Computed values

EV93 run on rhombohedral Cd3 S4 Te1 Zn2 in #160 finished: hole conductivity effective mass (directional harmonic mean) = 0.348 m₀
DFT-LDA run on tetragonal cesium magnesium phosphide CsMg4P3 in #123 finished: hole conductivity effective mass (directional harmonic mean) = 0.583 m₀
DFT (PBEsol) run on monoclinic sodium strontium actinium telluride NaSr2AcTe4 in #10 finished: hole conductivity effective mass (directional harmonic mean) = 0.468 m₀, Hill-averaged shear modulus G_H = 19.48 GPa, polycrystalline Young's modulus (Hill) = 49.17 GPa, Poisson's ratio (Voigt–Reuss–Hill average) = 0.262, speed of sound (longitudinal, polycrystalline) = 3.339 km s⁻¹, aggregate shear-wave velocity V_S = 1.896 km s⁻¹
GLLB-SC run on monoclinic S3 Si2 Te1 in #5 finished: hole conductivity effective mass (directional harmonic mean) = 1.652 m₀
r2SCAN meta-GGA run on Au2MgSiO4 in C2/m finished: hole conductivity effective mass (directional harmonic mean) = 0.475 m₀
r2SCAN meta-GGA run on monoclinic beryllium cadmium zinc selenide BeCdZn2Se4 in #8 finished: hole conductivity effective mass (directional harmonic mean) = 0.351 m₀
DFT (PBEsol) run on Al3GaO4 in P1 finished: hole conductivity effective mass (directional harmonic mean) = 1.399 m₀, Hill-averaged shear modulus G_H = 41.29 GPa, polycrystalline Young's modulus (Hill) = 108.5 GPa, max. Γ phonon freq. (computed cell) = 731.8 cm-1, enthalpy of mixing ΔH_mix from the Imm2 end members GaO and AlO = -24.69 meV/atom, Poisson's ratio (Voigt–Reuss–Hill average) = 0.314
BEEF-vdW run on SrN3Br in P21/m (remark: doubtful) finished: hole conductivity effective mass (directional harmonic mean) = 1.314 m₀
DFT (PBEsol) run on rhombohedral As1 Cd1 Ga1 S1 in #160 finished: hole conductivity effective mass (directional harmonic mean) = 0.095 m₀
DFT (PBEsol) run on rhombohedral Br3 Cl1 I2 Rb2 in #160 finished: hole conductivity effective mass (directional harmonic mean) = 1.246 m₀, Hill-averaged shear modulus G_H = 3.98 GPa, polycrystalline Young's modulus (Hill) = 10.59 GPa, max. Γ phonon freq. (computed cell) = 232.6 cm-1, enthalpy of mixing ΔH_mix from the R-3m end members RbIBr2 and RbICl2 = 2.445 meV/atom, Poisson's ratio (Voigt–Reuss–Hill average) = 0.332
WC run on hexagonal sodium aluminum bismuth hydride NaAlBiH in #186 finished: hole conductivity effective mass (directional harmonic mean) = 0.140 m₀
DFT (PBEsol) run on orthorhombic Al2 B2 Ga1 N5 in #44 (remark: doubtful) finished: hole conductivity effective mass (directional harmonic mean) = 0.688 m₀
r2SCAN meta-GGA run on tetragonal B1 Ga3 N2 P2 in #115 (remark: doubtful) finished: hole conductivity effective mass (directional harmonic mean) = 0.283 m₀
SCAN+rVV10 run on AgNaSn2F6 in R3 finished: hole conductivity effective mass (directional harmonic mean) = 2.239 m₀
PBEsol+D3(BJ) run on rhombohedral strontium zincate in #166 (remark: doubtful) finished: hole conductivity effective mass (directional harmonic mean) = 1.074 m₀
mBJ run on tetragonal Hg1 K2 Se4 Si1 in #121 finished: hole conductivity effective mass (directional harmonic mean) = 1.426 m₀
DFT (PBEsol) run on monoclinic calcium phosphide CaP4 in #14 (remark: doubtful: the gap is so narrow that the bands may be inverted) finished: hole conductivity effective mass (directional harmonic mean) = 0.536 m₀
TM run on tetragonal Ba4 S1 Se3 in #123 finished: hole conductivity effective mass (directional harmonic mean) = 0.546 m₀
DFT (PBEsol) run on rhombohedral cesium scandium indium bromide Cs2ScInBr6 in #148 (remark: doubtful) finished: hole conductivity effective mass (directional harmonic mean) = 0.636 m₀
DFT (PBEsol) run on orthorhombic Ga5 N3 O3 in #25 (remark: doubtful) finished: hole conductivity effective mass (directional harmonic mean) = 2.190 m₀
HSE06 hybrid DFT run on BiAlPAs in Cc finished: hole conductivity effective mass (directional harmonic mean) = 0.345 m₀, Hill-averaged shear modulus G_H = 23.70 GPa, polycrystalline Young's modulus (Hill) = 61.31 GPa, Poisson's ratio (Voigt–Reuss–Hill average) = 0.294, speed of sound (longitudinal, polycrystalline) = 3.790 km s⁻¹, aggregate shear-wave velocity V_S = 2.049 km s⁻¹
DFT (PBEsol) run on tetragonal As3 Ga4 In1 P2 in #119 finished: hole conductivity effective mass (directional harmonic mean) = 0.102 m₀
AM05+U run on trigonal strontium hafnium niobium oxide SrHfNb2O8 in #164 (remark: doubtful) finished: hole conductivity effective mass (directional harmonic mean) = 3.158 m₀
DFT (PBEsol) run on B3GaN4 in P3m1 finished: hole conductivity effective mass (directional harmonic mean) = 0.914 m₀, Hill-averaged shear modulus G_H = 233.2 GPa, polycrystalline Young's modulus (Hill) = 556.8 GPa, stiffness matrix element C11 = 608.5 GPa, stiffness matrix element C12 = 138.2 GPa
DFT (PBEsol) run on monoclinic S1 Se1 Te2 Zn4 in #8 finished: hole conductivity effective mass (directional harmonic mean) = 0.189 m₀, Hill-averaged shear modulus G_H = 26.75 GPa, polycrystalline Young's modulus (Hill) = 69.57 GPa, Poisson's ratio (Voigt–Reuss–Hill average) = 0.300, speed of sound (longitudinal, polycrystalline) = 4.176 km s⁻¹
DFT-LDA run on monoclinic barium molybdate(VI) in #11 (remark: doubtful) finished: hole conductivity effective mass (directional harmonic mean) = 2.710 m₀
DFT-LDA run on cubic tin mercury sulfide SnHg3S4 in #215 finished: hole conductivity effective mass (directional harmonic mean) = 0.856 m₀, stiffness matrix element C11 = 67.54 GPa, stiffness matrix element C12 = 56.22 GPa, stiffness matrix element C44 = -3.02 GPa
r2SCAN+rVV10 run on rhombohedral strontium hafnium fluoride SrHfF6 in #166 (remark: doubtful) finished: hole conductivity effective mass (directional harmonic mean) = 2.876 m₀
r2SCAN meta-GGA run on tetragonal barium titanium nitride BaTiN2 in #129 (remark: doubtful) finished: hole conductivity effective mass (directional harmonic mean) = 0.848 m₀
MN15-L run on rhombohedral strontium calcium sulfide SrCaS2 in #166 finished: hole conductivity effective mass (directional harmonic mean) = 0.594 m₀
DFT (PBEsol) run on monoclinic As1 Lu1 S2 in #8 finished: hole conductivity effective mass (directional harmonic mean) = 0.913 m₀, Hill-averaged shear modulus G_H = 15.74 GPa, polycrystalline Young's modulus (Hill) = 41.27 GPa, Poisson's ratio (Voigt–Reuss–Hill average) = 0.311, speed of sound (longitudinal, polycrystalline) = 3.303 km s⁻¹
GLLB-SC run on cubic Ti-Pd-Pb compound TiPdPb in #216 finished: hole conductivity effective mass (directional harmonic mean) = 0.856 m₀